At the r2SCAN with semicore states level, a Zn atom (bonded to 4 O at 1.92 to 2.15 Å) in InGaZnO<sub>4</sub> in the amorphous phase (no defects, quench #1) (remark: such values missed their lab check; a learned potential made the glass; the sign means little, as η is near 1) shows a ⁶⁷Zn NMR quadrupolar coupling parameter C_Q of 27.6 MHz.